First-principles data

| compound | space group | case | theory | result |
|---|---|---|---|---|
| rhombohedral bismuth antimonide | R3m, #160 | - | DFT (r2SCAN) | ΔE relative to P4/mmm -92.89 meV atom⁻¹ |
| Cu2GeSnO4 | P4mm | on the lattice of Cu2CdSnO4 | rev-vdW-DF2 | electronic DOS in a window of about ±0.2 eV centered on the Fermi energy 0.334 states/eV per atom |
| Ge2Sc2S5 | - | sheet | DFT (r2SCAN) | EA 5.01 eV |
| tetragonal BAlP<sub>2</sub> | P-4m2, #115 | - | DFT (PBEsol) | lowest zone-centre optic mode frequency (negative when imaginary) 178.4 1/cm |
| hexagonal TeP<sub>2</sub> | P6<sub>3</sub>/mmc, #194 | - | DFT (PBE) | electronic DOS in a window of about ±0.2 eV centered on the Fermi energy 0.555 states/eV per atom |
| tetragonal RbCuMnS<sub>2</sub> | I-4m2, #119 | -0.5% (100) biaxial strain | DFT (PBEsol) | magnetic moment per atom 0.00 μ_B/atom |
| HfGeO4 | P-4m2 | - | PBE0@PBE | computed smallest valence-to-conduction band gap at the same k-point 3.134 eV |
| tetragonal BiSc<sub>2</sub>InN<sub>4</sub> | P4/mmm, #123 | +2% (001) biaxial strain | DFT (PBEsol) | lattice strain Δd/d<sub>0</sub> of the (001) planes -1.309 % |